B3LYP-D4/C-PCM with 12 explicit outer waters run on [Ce(H3SiO4)(OH)(H2O)6]²⁺(aq), square antiprismatic, singlet, ligand bound by 1 O, protonated at O ×3; ligand, in any protonation state: silicate finished: average Ce–O(ligand) bond length = 2.154 Å, average Ce–O(hydroxide) bond length = 2.085 Å, mean Ce–O(aqua) distance = 2.551 Å, number of solute–H···OH₂ hydrogen bonds to the outer waters = 13, number of H-bonds accepted by the solute from the outer waters = 3